Simulation summary

formula & system & theory & V/N$_{cation}$ at the transition state [Å^3] & calculated band gap E$_g$ (at the transition state) [eV] \\
\hline
La–Al co-doped polar o-phase HfO$_2$ (Pca2_1) with La on 3.12% and Al on 3.12% of cation sites, compensated by vacancies on 1.56% of O sites & stress-free, one quasi-random Hf30LaAlO63 cell, lowest unconstrained path found for polarization reversal in 32 formula units & r2SCAN+rVV10 & 33.47 & 4.39 \\